First-principles data

## MnZn in Pm-3m, (110) surface, 17.0 Å film
PBE results
remark: not the ground state
mean NN distance: 2.587 Å
film thickness measured between the outermost atomic centers: 15.08 Å
minimum nearest-neighbour distance: 2.585 Å

## zinc blende Si$_{0.5}$Ge$_{0.5}$, (110) surface, 5.9 Å thick hydrogen-passivated film
PBEsol results
VBM depth below vacuum: 4.67 eV

## Au$_{2}$Ag$_{3}$Eu in Cmmm
r²SCAN results
largest single-site spin moment (m$_{max}$): 6.565 Bohr magnetons

## TiLiO$_{2}$ in I4$_{1}$/amd
r2SCAN+rVV10 results
density of states N(E) averaged over approximately E$_{F}$ ± 0.2 eV: 0.291 states/eV per atom